Crystal & Case & Theory & Remark & Result \\
\hline
regular As-As bond with added 2 H near the interface of Al$_2$O$_3$ on As-terminated GaAs(001) & 1.0 Å into the GaAs from interface 1, the upper As-terminated (001) face of GaAs against Al2O3 & HISS & one site in one model; one charge is only metastable; the passivant doesn't stay bonded at the defect; the defect moves or rebonds away from this site; its depth differs with its charge; the same calculation in HSE06 missed its lab check & +2/+1 CTL relative to the GaAs VBM -1.80 eV \\
interface-adjacent H interstitial at the coherent In$_{0.5}$Ga$_{0.5}$P/GaAs(001) heterointerface & 4.2 Å into the GaAs from interface 1, bonded to 1 As + 1 Ga at charge +1, bonded to 1 Ga at charge -1 & r2SCAN meta-GGA & one site in one model; the same calculation in HSE06 missed its lab check & +1/-1 CTL relative to the GaAs VBM 0.60 eV \\
near-interfacial oxygen vacancy in the HfO$_2$/GaAs(110) system & 4.2 Å into the amorphous HfO2 from interface 1, the upper (110) face of GaAs against HfO2, at a site bonded to 4 Hf & TASK & one site in one model; the glass itself may hold the carrier; includes a wider rearrangement of the stack; the same calculation in HSE06 missed its lab check & 0/-1 CTL relative to the GaAs VBM 1.17 eV \\
V_As near the interface of coherently strained Al$_{0.25}$Ga$_{0.75}$As on GaAs(001) & 7.8 Å into the Al0.25Ga0.75As from interface 2, at a site bonded to 1 Al + 3 Ga & TASK & one site in one model; not converged with the cell's size; the same calculation in HSE06 missed its lab check & -1/-3 CTL relative to the GaAs VBM 1.05 eV \\